Simulation summary

## am-InGaZnO4, metal with a share of the trapped electrons at an O vacancy (charge 0)
r2SCAN ΔSCF results
remark: not checked against measurements; a learned potential made the glass; some sites may ionize in a larger cell; some sites include a lasting rearrangement of the glass
mean In 3d core-level binding-energy shift over the 8 sites bonded to 5 O (relative to the In mean in the defect-free film): -0.39 eV
average Zn 2p binding energy shift for 23 sites occupied by Zn, with respect to the Zn average in the defect-free film: 0.00 eV
lowest Zn 2p binding energy shift among 23 Zn sites with respect to the Zn average in the defect-free film: -0.76 eV
Zn 2p chemical shift with respect to the average Zn 2p binding energy in the defect-free film, highest of 23 sites where that atom is zinc: 0.66 eV
1σ width of the Zn 2p core-level shift (CLS) distribution for the 23 sites where that species is Zn: 0.34 eV
mean Zn 2p core-level binding-energy shift over the 3 sites bonded to 2 O (relative to the Zn mean in the defect-free film): 0.27 eV